Task: estimate the RPBE result for BaAl2Si2(001) [I4/mmm, #139].
Answer: Ea(NH3(g) dissociative adsorption, RPBE) 0.61 eV, dissociation barrier of adsorbed NH3 (RPBE) 0.97 eV, RPBE transition-state energy for NH3 dissociation 0.61 eV, RPBE molecular adsorption energy of NH3 -0.37 eV and RPBE dissociative adsorption energy of NH3 (adjacent fragments) 0.46 eV